CsRbSnTeSe2 (C2/m)
functional: r2SCAN+rVV10
band centre from the valence band top (filled shells, Se 4p): -1.54 eV

AgCuSe2 (C2/m)
functional: r2SCAN meta-GGA
permittivity at 633 nm (ε1): -5.4
permittivity at 633 nm (ε2): 11

LiTlMn2Cl6 (C2/c)
functional: r2SCAN+U+rVV10
field gradient Vzz (Mn): 2.37 ×10²¹ V/m²
field gradient's asymmetry (Mn): 0.64
quadrupole coupling size (Mn): 18.9 MHz
highest NQR line (Mn): 5.31 MHz

K2LiVSe4 (Fddd)
functional: r2SCAN+rVV10
volume: 27.9 Å³ per atom

Cs4ZnH6 (Cm)
functional: r2SCAN+rVV10
electron mass (along b): 1.2 m_e
electron mass (at 19° from the normal to the ab plane): 1.2 m_e
electron mass (at 19° from a): 1.4 m_e

Cu2AlBr6 (C2/m)
functional: r2SCAN+U+rVV10
mean Bader basin volume (Cu): 14.3 Å³
mean Bader basin volume (Al): 5.4 Å³
mean Bader basin volume (Br): 36.5 Å³

Ba2Pt4AgAs3 (P-4m2)
functional: r2SCAN meta-GGA
formation energy: -0.73 eV per atom

LaIrBN (P4/nmm)
functional: r2SCAN meta-GGA
nearest neighbours (B–N): 1.49 Å
nearest neighbours (Ir–B): 2.22 Å
nearest neighbours (La–N): 2.50 Å